the gas-phase dissociative ionization e⁻ + Mo(PhEt)(CO) → Mo(PhEt)⁺ + CO + 2 e⁻, PhEt: ethylbenzene
functional: r²SCAN-D4//ωB97X-D3(BJ)
remark: not checked against measurements
thermochemical threshold energy at 0 K: 8.11 eV